formula  space group  case  functional  remark  result
Pb2O3  R-3  (11-20) surface, 5.8 Å film  DFT-HSE06  -  calculated band gap 2.05 eV
VCo4Ga3  -  (100) film, about 8 Å thick ({110} on the underlying cubic axes)  DFT-PBEsol  -  magnetic moment 0.00 μB per atom
Sr2Cu2Zn  C2/m, No. 12  -  DFT-r2SCAN  -  lattice constant a 7.405 Å; lattice constant b 9.538 Å; lattice constant c 4.278 Å
In7GaSe6S2  P3m1, No. 156  Pb on the In site (PbIn) (site 2 of 7), substituted fraction x = 1/21  r²SCAN+D3(BJ)  -  lattice constant a 3.968 Å; lattice constant c 33.42 Å; mean distance from the doped site to its 4 nearest neighbours 2.817 Å; change in volume per atom 1.021 %
Sc4Co3Zn  P4/mmm, No. 123  Ag on the Zn site (AgZn), substituted fraction x = 1/4  r²SCAN+rVV10  doubtful: it includes the strain energy of another functional's geometry  substitution energy 0.19 eV
Hf3TaSe8  P-3m1, No. 164  neutral Ta antisite on the Hf site (TaHf) (site 1 of 2), 36-atom cell, chemical potentials of the pure elements  r²SCAN+D3(BJ)  -  formation energy 2.22 eV
Mo2STe3  P3m1  neutral Te vacancy (site 4 of 6), 36-atom cell  DFT (LDA)  -  net spin moment of the cell 0.000 μB; largest spin moment on one atom 0.000 μB
MgZnSe2  Cm, No. 8  neutral vacant Zn site (VZn) (site 1 of 3), 24-atom cell, chemical potentials of the pure elements  MACE-MPA-0+D3(BJ) (machine-learned potential)  -  formation energy 3.12 eV
VRuFePt  Pmmm  neutral V vacancy, 32-atom cell, from the pure elements  PET-OMat-S (machine-learned potential)  -  formation energy 2.79 eV
InGaTe3(010) surface  Cc, No. 9  6.4 Å thick film  HSE12s  doubtful: it includes the strain energy of another functional's geometry  surface energy 0.24 J/m²
In2STe2  Imm2  (100) surface, 6.5 Å film  HSE12  -  calculated smallest direct gap 2.632 eV
V2SnPtS7Te  Cm  -  DFT-r2SCAN  -  volume 21.4 Å³ per atom
Al2AsSb  Pmc2_1, No. 26  neutral vacant Al site (VAl) (site 2 of 2), 64-atom cell, chemical potentials of the pure elements  DFT-HSE06  doubtful: it includes the strain energy of another functional's geometry  formation energy 3.68 eV
SrMgLaIn  P4mm  (110) surface, 11.1 Å film  SevenNet-0 (machine-learned potential)  -  surface energy 0.39 J/m²
InGa4P2Sb3  Cm  Sn substituting for Sb (next to 2 Ga and 2 In), 1 in 9  DFT-r2SCAN  -  lattice constant a 7.230 Å; lattice constant b 21.28 Å; lattice constant c 4.115 Å; mean distance from the doped site to its 4 nearest neighbours 2.691 Å; change in volume per atom -0.513 %
Zr8C5N3  R-3m, No. 166  B on the C site (BC) (site 2 of 3), substituted fraction x = 1/10  DFT-HSE06  -  density of states within about 0.4 eV of the Fermi level 0.188 states/eV per atom